First-principles data

crystal, space group, functional, stiffness matrix element C33 [GPa], stiffness matrix element C44 [GPa], longitudinal acoustic velocity (polycrystalline average) [km/s]
rhombohedral KHF2, R-3m, DFT-PBEsol, 46.38, 2.92, 4.004